Simulation summary

Ni2IrPd in P4/mmm, #123 | r²SCAN | volume-normalized absorption cross section of a small nanosphere in water (400–700 nm) 10 μm²/μm³ | volume-normalized absorption cross section of a small nanosphere in water (700–1350 nm) 1.9 μm²/μm³
Ca2MgPd5Zn2 in P4/mbm, #127 | r²SCAN | average atomic basin volume of calcium from Bader analysis 13.0 Å^3 | average atomic basin volume of magnesium from Bader analysis 6.3 Å^3 | average atomic basin volume of palladium from Bader analysis 23.5 Å^3 | average atomic basin volume of zinc from Bader analysis 13.0 Å^3